{"formula": "LaYSc₂O₆(010) surface", "sg": "Cm, no. 8", "case": "5.1 Å film", "xc": "DFT (PBEsol)", "conduction band minimum below the vacuum level [eV]": 0.83}
{"formula": "SnGeS₂(010) surface", "sg": "Cm, no. 8", "case": "3.9 Å film", "xc": "HSE06@PBE", "conduction band minimum below the vacuum level [eV]": 3.59}